First-principles data

crystal, symmetry, case, functional, remark, result
orthorhombic molybdenum(III) iodide, Pmmn, "Br_I (site 2 of 4), 1 out of 24", rVV10, -, substitutional energy -0.31 eV
orthorhombic In₂SnO₅(001) surface, Cmcm, film thickness 15.7 Å, HSE06 hybrid DFT, -, calculated energy band gap 2.92 eV
monoclinic K₃Na₃Cd₃SnPb₂S₁₂, C2, -, r2SCAN meta-GGA, -, mean bond length at the Sn site for 4-fold coordination 2.399 Å; mean bond length at the Pb site for 4-fold coordination 2.493 Å
rhombohedral Co₃Cu₄, R3̄m, -, MACE-MPA-0 (machine-learned potential), -, E_f 0.12 eV per atom
full-Heusler MnCu₂In(110) surface, -, film thickness 8.6 Å, r2SCAN+rVV10, -, electron work function 4.47 eV
monoclinic MgCu₅(110) surface, C2/m, film thickness 10.0 Å, WC, -, calculated energy band gap 0.00 eV
inverse Heusler Fe2CoSi, F-43m, -, HSE06 hybrid DFT, "doubtful: the run may have ended in a false, metastable or unconverged electronic or spin state", "near-Fermi-level density of states (DOS, window half-width ≈ 0.4 eV) 0.532 states/eV per atom; degree of spin polarisation around EF -50.50 %; highest spin magnetic moment among all atomic sites 3.018 μ_B"
rhombohedral Si₆C, R3m, "V_Si× (site 10 of 12), 42-atom supercell, Si-rich conditions", r2SCAN meta-GGA, -, ΔEf 2.79 eV